Computed values

With r2SCAN+rVV10 with HSE06 band edges, we obtain for Mg(OH)2 on GaGeTe (remark: this method failed a lab check: barrier for holes) a valence band offset (bottom layer relative to the top layer) of 0.390 eV.
Calculations on MoSe2(0001) deposited on Si(111), lattice match 2 with r2SCAN+rVV10 yield a minimum atom–atom distance between film and substrate of 2.61 Å.
Calculations on S-ended Ti2SC(0001) (211 MAX structure) with an Ag(001) overlayer with r2SCAN+rVV10 yield an ideal work of separation of 1.66 J/m², a work of adhesion (limited to the metal's work of cohesion) of 1.66 J/m², a θc of 73.6 degrees and an interfacial separation of 2.40 Å.
With r2SCAN+rVV10 with HSE06 band edges, we obtain for the Li3Sb(111)/rhombohedral Al2O3(0001) heterointerface a valence band offset (film relative to the substrate) of 4.53 eV and a conduction band offset (film relative to the substrate) of -2.64 eV.